{"compound": "IGZO", "space_group": "No. 10", "system": "vacancy–hafnium complex (Vac_O–Hf_In), cation-ordered cell, In site with 6 O neighbours (mean In–O 2.19 Å), O site with 1 Ga + 3 In neighbours (mean 2.15 Å), total moment 1 μB at q = +2 and 0 μB at q = +1, metastable configuration at q = +1", "method": "DD-r²SCAN", "remark": "one charge is never the lowest (negative U); the pair isn't bound at some charges", "mass-weighted structural difference ΔQ = (Σ m_i ΔR_i²)^½ between charge states +2 and +1 [amu^½ Å]": 4.30, "largest atom displacement on changing charge state, +2/+1 [Å]": 0.25}
{"compound": "bismuth niobium sulfide Bi2Nb3S6", "space_group": "No. 193", "system": "DFT-r2SCAN optimised crystal structure", "method": "r²SCAN + Boltzmann transport with a constant mean free path", "remark": "this method missed its lab check", "n_H(295 K) from the magnitude of the mean Hall coefficient [×10²² cm⁻³]": 0.438, "Hall mobility per nanometre of carrier mean free path (T = 295 K) [cm²/(V s)]": 4.15}
{"compound": "bare Rh(111)", "system": "O atom (bonded to S, and to Rh of the surface) of intact adsorbed SO2, coverage 1.01 per nm²", "method": "PBEsol ΔSCF on r²SCAN+rVV10 geometries", "O 1s core-electron binding energy (CEBE) from E_F on a scale anchored to one measured line [eV]": 530.32}
{"compound": "CH3CH(CH3)CH(CH3)CH3* on Al-terminated RuAl(100)", "method": "rev-vdW-DF2", "d_max(C-C) within the adsorbate [Å]": 1.54}
{"compound": "Mo_2 supported on hydroxylated α-Al2O3 (0001) with 15.3 bridging OH/nm²", "system": "before reaction with the surface", "method": "HSE06+D3(BJ)//r²SCAN+rVV10", "remark": "the same calculation in r2SCAN+rVV10 missed its lab check; the flat form isn't level", "energy of the heaped or upright form less the flat-lying form [eV]": -0.24}
{"compound": "adsorbate-free Ru (0001) facet", "system": "O atom (in C3NiO3; bonded to C; O-C 1.17 Å; one of 2 alike) of the adsorbed product of the step Ni(CO)4 → Ni(CO)3* + CO*, areal coverage of 0.99 per square nanometer", "method": "PBEsol ΔSCF on r²SCAN+rVV10 geometries", "remark": "not checked against measurements; the product may have lower forms", "O 1s XPS chemical shift referenced to O bonded to C in the free Ni(CO)4 molecule after addition of the adsorbate-free surface's work function [eV]": -3.81}
{"compound": "0.25 ML O(fcc)/Ir(111)-(2×2)", "system": "C atom (bonded to 3 H and N; C-N 1.35 Å; one of 2 alike) of intact adsorbed ZrCp(NMe2)3, areal coverage of 0.98 per square nanometer", "method": "r²SCAN on r²SCAN+rVV10 geometries", "net Bader charge of the carbon atom in the ground state [e]": 0.50, "C Bader charge (core-hole state, incl. hole charge) [e]": -0.66, "gain in QTAIM electron population of the adsorbate due to the core hole (exaggerates the charge transfer)": 0.71, "spread of the C 1s initial-state shifts across like atoms (highest minus lowest) [eV]": 0.05}
{"compound": "clean NiSi(010) surface (indexed in Pnma with b as the shortest axis)", "system": "Cl atom (bonded to Si, and to Ni of the surface) of intact adsorbed SiH3Cl, areal coverage of 0.89 per square nanometer", "method": "RPBE ΔSCF on r²SCAN+rVV10 geometries", "remark": "its lab check passed, but had no case like this; the thin slab distorts; the surface is metastable, as it has a lower form; partly dissociated, with a bond stretched by over 18%; at best metastable, as a reacted form is lower", "Cl 2p3/2 core-electron binding energy (CEBE) from E_F on a scale anchored to one measured line [eV]": 198.14}